DFT results

compound  system  theory  remark  binding energy of the Rh 3d5/2 photoemission line (zero at the Fermi level, calibrated using one measured line) [eV]  rhodium 3d5/2 core-electron binding energy shift (ΔCEBE) from the same level in the substrate [eV]
bare Rh(111)  surface Rh atom (bonded to 9 Rh, and to C of the adsorbate; 0.1 Å above the adsorbate-free surface's top heavy atom) beside the adsorbed product of the step OMe* → O* + CH3* (earlier: OMe is adsorbed alone), coverage 1.01 per nm²  PBEsol ΔSCF on r2SCAN+rVV10 geometries  the product may have lower forms  307.07  -0.15